| Formula | Space group | Method | Result |
|---|---|---|---|
| Cs2AgCrCl6 | Fm-3m | r2SCAN+U+rVV10 | average volume per atom 26.1 Å³/atom |
| Ca$_{2}$PdSn$_{8}$ | P4/mmm | r2SCAN meta-GGA | average volume per atom 25.7 Å³/atom |
| Sr$_{2}$UPuO$_{6}$ | P2$_{1}$/c | r2SCAN+U | average volume per atom 15.9 Å³/atom |
| PrNi$_{3}$In$_{6}$ | Pmmn | r2SCAN meta-GGA | Bader partial charge averaged over Pr sites 1.40 e; Bader partial charge averaged over Ni sites -0.52 e; Bader partial charge averaged over In sites 0.03 e |